Calculated properties

[ωB97M-V/SMD//B3LYP-D4] third transition state in the aqueous cleavage of the Si-N bond of Si(NHSiH3)2(NH2)-NHSiH3 (a cluster model of silicon nitride) by water, 3 further explicit waters, in pure water, associative path; at this point: Si-N breaks: Si-N Wiberg bond order (bond to the leaving group) = 0.21, intrinsic atomic orbital charge on the central Si = 1.74 e, intrinsic atomic orbital charge on the leaving N = -0.96 e
[HSE] 4H-SiC [P63mc], Fe on Si's site, in its lowest form at each charge (remark: the spin is unsure; not checked against measurements): lowest principal value of the elastic dipole (positive if it expands the crystal) (charge +1, Fermi level at the valence band top) = 1.7 eV, middle principal value of the elastic dipole (positive if it expands the crystal) (charge +1, Fermi level at the valence band top) = 1.7 eV, highest principal value of the elastic dipole (positive if it expands the crystal) (charge +1, Fermi level at the valence band top) = 5.9 eV
[optB88-vdW//rev-vdW-DF2] the reaction Al(N(CH3)2)(EtCp)* → Al(N(CH3)2)* + (EtCp)* on Al-terminated RuAl(100) (remark: the same calculation in rev-vdW-DF2 missed its lab check): activation barrier from the adsorbed reactant = 0.61 eV
[r²SCAN] Ba-substituted Pbca HfO2 (antipolar orthorhombic), Ba/(all cations) = 3.12%, compensating O vacancy site fraction = 1.56%, εxx = εyy = +1% referred to the polar phase's (001) plane, this phase's own lowest-energy orientation, one SQS realization, Hf31BaO63 (remark: not checked against measurements): energy relative to the polar Pca21 film = -20.9 meV per formula unit
[optB88-vdW//rev-vdW-DF2] reaction Ru(EtCp)(dmpd)* → Ru(EtCp)* + dmpd* on Ru(0001) precovered with 1.3 (EtCp) per nm², 1.59 nm² cell, dmpd: 2,4-dimethylpentadienyl (remark: the same calculation in rev-vdW-DF2 missed its lab check on clean surfaces' barriers; only an estimate, as no saddle converged; the clean surface's value is doubtful; it binds differently on the clean surface): energy of the transition state less that on the clean surface, both relative to the gas = 1.57 eV
[r²SCAN] a-In–Ga–Zn–O with cation ratio In:Ga:Zn = 2:1:2, O atom (bonded to 1 In, 1 Ga and 1 Zn; 3.11 Å from the defect) at interstitial H (charge -1; as H on metal; nearest metals Zn at 1.6 Å, Zn at 1.7 Å, Ga at 2.8 Å, Zn at 3.3 Å and Ga at 3.3 Å) (remark: such values missed their lab check; a learned potential made the glass; usually not the lowest form at this charge): quadrupole coupling C_Q of ¹⁷O = 5.68 MHz, field-gradient asymmetry η = 0.13
[HISS] SiO2 on Si(110), Si dangling bond (backed by three Si, a centre of the Pb family) near the interface, 0.9 Å into the Si from interface 1, total charge 0, reaction: Si• + NH3 → Si-NH2 + H (remark: one path at one site in one model; the released atom ends up bonded, not free; an end point may not be fully relaxed; more than one step, with one saddle converged; not checked against measurements): reverse barrier = 0.75 eV
[ωB97X-D3(BJ)] protolytic cleavage of a ligand from PtCl2(CO)2 by HN(CH3)2 yielding Pt(N(CH3)2)Cl(CO)2 and HCl in the gas phase: Pt-N distance (new bond in the first product) = 2.02 Å, Pt-N Mayer bond order (new bond in the first product) = 0.70, Hirshfeld charge on the Pt in the first product = 0.35 e, H-Cl distance (new bond in the second product) = 1.28 Å, H-Cl Mayer bond order (new bond in the second product) = 0.99
[r2SCAN ΔSCF on r2SCAN+rVV10 geometries] bare W(110) surface, surface W atom (bonded to 10 W, and to C of the adsorbate; level with the adsorbate-free surface's top heavy atom) beside intact adsorbed 1,2,4-triazole, θ = 0.88 nm⁻² (remark: its lab check passed, but had no case like this): core-level W 4f7/2 binding energy (from the Fermi level, calibrated to one measured line) = 31.17 eV, core-level W 4f7/2 binding-energy shift (relative to the substrate's own line) = -0.22 eV, initial-state part of the W 4f7/2 shift (relative to the substrate's own line) = -0.08 eV, final-state (screening) part of the W 4f7/2 shift (relative to the substrate's own line) = -0.14 eV
[r2SCAN-D4//ωB97X-D3(BJ)] the gas-phase dissociative ionization e⁻ + WFCl → WF⁺ + Cl + 2 e⁻ (remark: not checked against measurements; a ground state's spin is unsure): thermochemical threshold energy at 0 K = 12.57 eV
[DLPNO-CCSD(T)/CBS//B3LYP-D4 plus ωB97M-V/SMD solvation] the aqueous cleavage of the Si-O bond of Si(OH)2F-OSiH3 (a cluster model of SiO2) by NH2O⁻, 3 further explicit waters, etchant at 1 mol/L, associative path (remark: this method missed its lab check; the change with temperature is unreliable): log10 of the Eyring rate per bond in s⁻¹ (80 °C, 1 mol/L of etchant) = 2.7
[B2GP-PLYP-D3(BJ)//ωB97X-D3(BJ)] gas-phase dissociation ZnMe(vinyl) → ZnMe + C2H3 (remark: not checked against measurements): bond dissociation energy at 0 K = 3.46 eV
[transition-state theory on ωB97M-V//r2SCAN+rVV10] amorphous Si3N4 surface with 4.3 NH2 nm⁻² and 4.3 NH nm⁻², reaction N-H* + MoO2Cl2 → N-MoO2Cl* + HCl at a full inhibitor layer of HCOOH (bound by HCOOH + NH2* → CHO2* + NH3; 4.3 per nm²), less one molecule per cell,, 10 Pa gas pressure, 1.16 nm² cell (remark: not checked against measurements; its edge-sharing tetrahedra may be unusually reactive; one patch of a glass that a learned potential made; the slab has a lower form; with estimated vibrations): Arrhenius activation energy of the reaction from the adsorbed state (400 °C) = 1.46 eV, log10 of the rate constant of the reaction from the adsorbed state in s⁻¹ (400 °C) = 2.3, log10 of the reverse rate constant in s⁻¹ (400 °C) = 6.7, Arrhenius activation energy of desorption of the gaseous product (400 °C) = 0.41 eV, log10 of the rate constant of desorption of the gaseous product in s⁻¹ (400 °C) = 11.6, log10 of the reaction probability per collision (400 °C) = -5.3
[ωB97M-V with measured sublimation enthalpies and rev-vdW-DF2's formation energy of the solid] the reaction Mo((CH3)3CN)2(N(CH3)2)2(g) + 2 SiH2I2(g) → MoSi2(s) + (CH3)3CNH2(g) + CH3C(CH2)CH3(g) + 2 CH3NCH2(g) + 1/2 H2(g) + 1/2 N2(g) + 4 HI(g) (remark: this method missed its lab check): reaction enthalpy at 298 K = 1.26 eV
[r2SCAN+rVV10] hydroxylated α-cristobalite SiO2(101) (4.9 OH/nm², single silanols), etch step (*O)3SiF + H2S(g) → (*O)2SiF(SH) + *OH (H2S breaking the Si-O back bond), in-plane cell area of 1.63 nm²: zero-point correction to the activation barrier (from the adsorbed state) = -0.03 eV, zero-point correction to the transition-state energy (relative to the separated reactants) = 0.03 eV, zero-point correction to the adsorption energy before reaction = 0.06 eV, zero-point correction to the reaction energy (from the separated reactants to the product) = 0.13 eV
[PBEsol ΔSCF on r2SCAN+rVV10 geometries] hydroxylated monoclinic ZrO2 (-111) facet with 4.5 μ-OH groups per nm², O atom (in C2F3O2; bonded to C; accepting 2 H bonds from O) of reacted CF3COOH (split into C2F3O2 (on Zr) and H (on O)), θ = 0.75 nm⁻² (remark: not checked against measurements; other products may be lower): core-level O 1s binding-energy shift (relative to O bonded to C in gaseous CF3COOH) = -2.37 eV